DFT results

compound  space group  theory  reflectivity (450 nm) [%]  reflectivity (550 nm) [%]  reflectivity (633 nm) [%]  reflectivity (650 nm) [%]
ScMg$_2$Pd$_9$  P4/mmm  r2SCAN  63  60  51  50
La$_2$NiGaSi$_2$  Imm2  r2SCAN  45  47  45  46